DFT results

Fe2Co3Ge (space group P-3m1), (10-10) slab, 6.9 Å film
functional: r2SCAN
γ_surf: 2.42 J/m2

ZrTaSi (space group I4/mmm), (001) slab, 7.3 Å film
functional: r2SCAN
γ_surf: 1.79 J/m2

TaNb2C2 (space group R-3m), (11-20) surface, 4.7 Å film
functional: HSE06
remark: doubtful: it includes the strain energy of another functional's geometry
γ_surf: 3.43 J/m2

LiInF3 (space group P-1), (010) slab, 9.5 Å film
functional: PBEsol
γ_surf: 0.87 J/m2

CdHg2STe2 (space group Cmc21), (100) slab, 13.3 Å film
functional: rVV10
remark: doubtful: it includes the strain energy of another functional's geometry
γ_surf: 0.25 J/m2

LaVOSe2 (space group C2/m), (010) slab, 5.8 Å film
functional: PBEsol
γ_surf: 0.91 J/m2

Ta3Al2C (space group P4132), (001) surface, 5.3 Å film
functional: r2SCAN
γ_surf: 2.98 J/m2

Ga3Al2P4Sb (space group Imm2), (010) slab, 7.9 Å film
functional: PBEsol
γ_surf: 0.80 J/m2

orthorhombic BaCu2S2, (001) slab, 15.3 Å film
functional: r2SCAN+D4
remark: doubtful: it includes the strain energy of another functional's geometry
γ_surf: 0.83 J/m2

V9Mo2 (space group C2/m), (110) surface, 11.9 Å film
functional: PET-OMAD-S (machine-learned potential)
γ_surf: 2.83 J/m2

Zr2Se (space group P63/mmc), (11-20) surface, 3.5 Å film
functional: PET-MAD-S 1.6 (machine-learned potential)
γ_surf: 1.47 J/m2

BeCd3Te4 (space group I-42m), (100) slab, 9.4 Å film
functional: MACE-MPA-0 (machine-learned potential)
γ_surf: 0.54 J/m2

YScTe3 (space group P21/m), (010) surface, 8.4 Å film
functional: PBEsol
γ_surf: 0.55 J/m2

TiNbSb (space group I4mm), (100) surface, 5.3 Å film
functional: PET-MAD-S 1.6 (machine-learned potential)
γ_surf: 1.86 J/m2

Sr4Ag (space group Fdd2), (110) slab, 10.4 Å film
functional: PET-OMat-S (machine-learned potential)
γ_surf: 0.29 J/m2

NbAu (space group Cmme), (100) slab, 5.4 Å film
functional: HSE06
remark: doubtful: it includes the strain energy of another functional's geometry
γ_surf: 1.79 J/m2

Ba2SrZn2Ga2 (space group R-3m), (11-20) slab, 6.7 Å film
functional: HISS
remark: doubtful: it includes the strain energy of another functional's geometry
γ_surf: 0.62 J/m2

Hf2PtGe2 (space group C2/m), (010) surface, 8.1 Å film
functional: r2SCAN+SOC
remark: doubtful: it includes the strain energy of another functional's geometry
γ_surf: 1.92 J/m2

monoclinic GeO2, (001) slab, 4.4 Å film
functional: PBEsol
γ_surf: 1.51 J/m2

Sr2Pt2In (space group C2/c), (100) slab, 9.9 Å film
functional: r2SCAN+D3(BJ)-ATM
remark: doubtful: it includes the strain energy of another functional's geometry
γ_surf: 1.00 J/m2

Zr4PtGa (space group I422), (100) slab, 10.0 Å film
functional: r2SCAN
γ_surf: 1.99 J/m2

MgZnS2 (space group Pmn21), (110) slab, 10.1 Å film
functional: HSE06
γ_surf: 0.48 J/m2

Pt4AgZn5 (space group P4/mmm), (110) slab, 8.0 Å film
functional: r2SCAN+SOC
remark: doubtful: it includes the strain energy of another functional's geometry
γ_surf: 1.64 J/m2

La5NiTe2 (space group Pbam), (010) slab, 6.3 Å film
functional: r2SCAN
γ_surf: 0.74 J/m2

CaTiF6 (space group Fm-3m), (001) surface, 12.3 Å film
functional: SOGGA
remark: doubtful: it includes the strain energy of another functional's geometry
γ_surf: 0.30 J/m2

Hf5MoFe4 (space group P4/mmm), (110) surface, 6.6 Å film
functional: PBEsol
γ_surf: 2.49 J/m2

VMoO5 (space group Cm), (010) slab, 5.6 Å film
functional: BLYP
remark: doubtful: it includes the strain energy of another functional's geometry
γ_surf: 0.45 J/m2

Rb2Cu2HfTe4 (space group C2/m), (010) slab, 8.3 Å film
functional: PET-OMat-S (machine-learned potential)
γ_surf: 0.20 J/m2

LaYPd2In4 (space group Amm2), (010) slab, 4.6 Å film
functional: PBEsol
γ_surf: 1.11 J/m2

La3AuAg3 (space group Imm2), (100) slab, 9.3 Å film
functional: PET-OMat-S (machine-learned potential)
γ_surf: 0.73 J/m2

BeZnTe2 (space group Pmc21), (010) surface, 21.4 Å film
functional: HSE06
γ_surf: 0.31 J/m2

Au3Ga2Al (space group Pmmn), (001) slab, 15.7 Å film
functional: MACE-MPA-0 (machine-learned potential)
γ_surf: 0.60 J/m2